DFT-r2SCAN run on Ba7Lu3Bi5O24 in P21/m finished: volumetric mass density = 7.91 g/cc, formation energy with respect to competing phases = 31 meV per atom, atomization energy per atom = 5.11 eV per atom